First-principles data

crystal & symmetry & system & functional & work function [eV] \\
\hline
(100) ordered Ta0.5Nb0.5As0.5P0.5 surface & Imm2 & 6.7 Å film & DFT-PBE & 4.8 \\
(11-20) ordered Ga0.125Al0.875 surface & R-3m & 5.5 Å film & WC & 4.0 \\